Calculated properties

When PtSi (P63mc) is calculated with PBEsol (remark: doubtful: it includes the strain energy of another functional's geometry), the energy difference ΔE with respect to the Pnma phase is 416.0 meV atom⁻¹.